{"formula": "diffusion of the pair of substitutional Ti and a vacancy on Si sites along the (112)[1-10] symmetric tilt grain boundary in C11b WSi2", "xc": "PBEsol", "remark": "not checked against measurements", "segregation energy relative to the same defect in bulk WSi2 (negative = favourable) [eV]": -2.15}